Within rev-vdW-DF2, HF adsorbed on η2-CuAl(001) terminated by Al and Cu (axes b < c < a) is found to have a minimum adsorbate–surface F–Al distance of 2.06 Å and a d(F–H) in the adsorbate of 1.00 Å.